DFT results

AlEt3 adsorbed on bare Mo(110), coverage 0.89 per nm², intact; r²SCAN+rVV10 (remark: at best metastable, as a reacted form is lower in r2SCAN+rVV10); d_min(Al_ads-Mo_surf): 2.69 Å; d_min(C_ads-Mo_surf): 2.57 Å; d_min(H_ads-Mo_surf): 2.08 Å; largest change in d(Al–C) from the free to the adsorbed molecule: 0.062 Å; largest change in d(C–H) from the free to the adsorbed molecule: 0.044 Å